| compound | case | functional | remark | result |
|---|---|---|---|---|
| O<sub>3</sub>/fluorinated w-ZnO(10-10) (11.9 F nm⁻²) | non-dissociative adsorption, θ = 0.75 nm⁻² | HSE06-D3//r2SCAN+rVV10 | not checked against measurements; the surface is metastable, as it has a lower form | adsorption energy, defined as E(adsorbate/surface) − E(surface) − E(free adsorbate) -0.18 eV |
| gaseous SiCl4(PMe3) | name: tetrachloro(trimethylphosphine)silicon | ωB97M-V//ωB97X-D3(BJ) | - | Cl 3p character of the orbital vacated on vertical ionization 44 %; P 3p character of the orbital vacated on vertical ionization 32 %; C 2p character of the orbital vacated on vertical ionization 7 %; P 3s character of the orbital vacated on vertical ionization 6 %; H 1s character of the orbital vacated on vertical ionization 4 %; rms radius of the orbital vacated by ionization without geometry relaxation 2.2 angstrom |